Computed values

GaAlN2 (R3m), (11-20) surface, 4.7 Å film by GGA-PBEsol -> surface formation energy 2.26 J m-2
Co2Si2Zr (I4/mmm), (100)-oriented surface, 5.6 Å film by GGA-PBE (remark: doubtful: it includes the strain energy of another functional's geometry) -> surface formation energy 2.55 J m-2
rock-salt RbCl (Fm-3m) by HSE06@PBE -> calculated electronic band gap 6.33 eV; vs experimental value: band gap 8.3 eV
L12-ordered Fe3Pt, (111)-oriented surface, 6.5 Å film by vdW-DF-cx (remark: doubtful: it includes the strain energy of another functional's geometry) -> surface formation energy 2.66 J m-2
H2LiN (C2), neutral N vacancy defect, 32-atom cell, from the pure elements by r²SCAN+D3(BJ) (remark: doubtful: it includes the strain energy of another functional's geometry) -> E_f 3.48 eV
CdMg3O6Zn2 (P3m1), neutral Mg vacancy defect (site 1 of 3), 36-atom cell by GGA-PBE -> total spin moment m_s of the cell 1.998 Bohr magnetons, highest spin moment of any atom 0.358 Bohr magnetons
Mo2S2Se4W (Cm) by PBE+D3(BJ) (remark: doubtful) -> electron effective mass 0.57 m₀
As4CdZn (F222) by GGA-PBEsol -> cell volume per atom 22.6 Å³/atom
PtS2Se2Zr (Pm) by r²SCAN+D3(BJ) -> electron effective mass 0.39 m₀
W2Ag (Fmmm), (001) surface, 20.8 Å film by WC (remark: doubtful: it includes the strain energy of another functional's geometry) -> surface formation energy 4.05 J m-2
C2Ge3Si5 (Cm), substitutional As impurity at the Ge site (site 2 of 3), 1 in 9 by r2SCAN meta-GGA -> energy of substitution 0.00 eV
HfO4Sn (Cmmm) by HSE06@PBE -> calculated widest gap in the density of states around E_F 4.179 eV, calculated energy separation between the highest filled and lowest empty states 4.179 eV
Al2GaInSe6 (Cm) by HSE06@PBE -> calculated electronic band gap 1.13 eV
Al4CoNi3 (P4/mmm), substitutional Rh impurity at the Co site, 1 in 4 by GGA-PBEsol -> electronic density of states near the Fermi level (within about 0.4 eV) 0.466 states/eV per atom, spin polarization near the Fermi level 1.28 %, highest spin moment of any atom 0.204 Bohr magnetons
CdS2SeZn2 (P3m1) by GGA-PBEsol -> calculated widest gap in the density of states around E_F 1.137 eV, calculated energy separation between the highest filled and lowest empty states 1.137 eV
gamma-BrCu, (110)-oriented surface, 10.1 Å film by revPBE -> calculated electronic band gap 0.98 eV; vs experimental value: bulk BrCu (zincblende, F-43m): band gap 3.1 eV (low-temperature data where available)
SnGe2Te3 (Cm), (010) surface, 4.3 Å film by TPSS -> EA 3.93 eV
AlO3Sc (R3c), substitutional Mg impurity at the Al site, 1 in 8 by GGA-PBE -> total spin moment m_s of the cell 0.968 Bohr magnetons, highest spin moment of any atom 0.062 Bohr magnetons
HgS2Zn (P63mc), substitutional Cl impurity at the S site (next to 1 Hg and 3 Zn), 1 in 16 by r2SCAN meta-GGA -> a-axis lattice constant 3.998 Å, c 13.42 Å, average bond length at the dopant site (4 nearest neighbors) 2.784 Å, relative change in volume per atom 2.743 %
NbO8TiV2 (Pmmm) by GGA-PBEsol -> electronic density of states near the Fermi level (within about 0.4 eV) 0.458 states/eV per atom, spin polarization near the Fermi level 82.27 %, highest spin moment of any atom 1.105 Bohr magnetons
Fe2STe (P21/m), two-dimensional crystal, 1 layer by PBE+D3(BJ) (remark: doubtful) -> E_form -0.19 eV/atom
WC-type MoN, (11-20)-oriented surface, 8.6 Å film by GGA-PBE -> electron work function 4.33 eV; vs experimental value: MoN (phase not stated): work function 5.33 eV (capacitor top electrode material)
LiHg (R-3m), neutral Hg vacancy, 32-atom cell, Li-rich by GGA-PBEsol -> E_f 0.09 eV
Cu3Ni2 (C2/m), (001)-oriented surface, 15.9 Å film by PW91 -> electron work function 4.46 eV
Al4As2NP (Cm) by HSE06 hybrid DFT -> calculated widest gap in the density of states around E_F 0.662 eV, calculated energy separation between the highest filled and lowest empty states 0.662 eV
wurtzite CdTe (P63mc) by MS2 -> calculated electronic band gap 1.05 eV; vs experimental value: CdTe (hexagonal, P63mc): optical gap 1.41 eV (SILAR-grown polycrystalline film, 272 nm thick, grain size about 22 nm)
θ-Al2O3 (C2/m), (100) surface, 11.4 Å film by HSE06@PBE -> ionization energy 8.22 eV
AgPb4O4Cl (P4/n), sheet, 1 layer by rev-vdW-DF2 -> nearest-neighbor distance averaged over all atoms 2.314 Å, thickness excluding van der Waals radii 5.669 Å, a-axis lattice constant 8.176 Å
Ge2SiSn (Pmm2), neutral Si on the Ge site (next to 2 Ge and 2 Si), 32-atom cell, from the pure elements by GGA-PBEsol (remark: doubtful) -> E_f 0.06 eV
BiNa6Sb (P-6m2), (11-20)-oriented surface, 5.4 Å film by GGA-PBEsol -> EA 2.55 eV
HfN3NbTi (Imm2), (010)-oriented surface, 4.4 Å film by MACE-MPA-0 (machine-learned potential) -> surface formation energy 1.39 J m-2
α-GeTe (R3m) by GGA-PBEsol -> calculated electronic band gap 0.38 eV; vs experimental value: optical gap 0.5 eV